[PET-OMat-S (machine-learned potential)] Hf₃MnIr₂ [P4/mmm, tetragonal]: elastic modulus C44 = 72.49 GPa, νH = 0.368
[GGA-PBEsol] CaAg₂SnS₄ [I4̄2m, tetragonal]: electron effective mass = 0.20 m₀
[MS1] RbBS₂ [R3̄c, rhombohedral], (101̄1) facet, thickness t = 11.2 Å (remark: doubtful: it includes the strain energy of another functional's geometry): surface energy = 0.16 J/m^2
[r2SCAN+rVV10] InAlCl₆ [C2, monoclinic], sheet, 1 monolayer: formation energy per atom = -1.61 eV per atom
[HSE] Sr3In8Sn3 [C2/m], neutral Sn vacancy (12-fold site), 28-atom cell, from the pure elements (remark: doubtful: it includes the strain energy of another functional's geometry): energy of formation = 0.31 eV
[r²SCAN] Ca₂Cu₂Sn [C2/c, monoclinic], (100) facet, thickness t = 14.1 Å: electron work function = 2.52 eV
[DFT-LDA] MgS₂ [R3̄m, rhombohedral], (112̄0) facet, thickness t = 5.9 Å: valence band maximum below the vacuum level = 4.79 eV
[r²SCAN] Hf₂CoRh [P4/mmm, tetragonal] (remark: doubtful: the cells may be in different spin or electronic states, so their differences needn't come from the stated change): average DOS within approximately ±0.4 eV of the Fermi level = 0.929 states/eV per atom
[GGA-PBEsol] YTiF₆ [Fm3̄m, cubic], (001) facet, thickness t = 8.2 Å: surface energy = 0.44 J/m^2
[HSE] Pd₃Au₂AgSn₆ [C2/m, monoclinic], (100) facet, thickness t = 6.6 Å (remark: doubtful: it includes the strain energy of another functional's geometry): surface energy = 0.90 J/m^2
[SOGGA] RuIr2NiAl4 [P4mm], (110) surface, 6.3 Å film: average DOS within approximately ±0.2 eV of the Fermi level = 0.557 states/eV per atom
[r2SCAN+rVV10] Y6SbTe3S2 [C2/m], (010) surface, 6.2 Å film: average DOS within approximately ±0.2 eV of the Fermi level = 0.630 states/eV per atom